First-principles data

Formula & Symmetry & Case & Theory & Calculated VBM–CBM gap [eV] & experiment \\
\hline
hexagonal CdS & P6$_3$/mmc, #194 & ε$_{biax}$ = +1% in the (11$\bar{2}$0) plane & rSCAN & 0.80 & unstrained CdS (P63mc): band gap = 2.4 eV (295 K) \\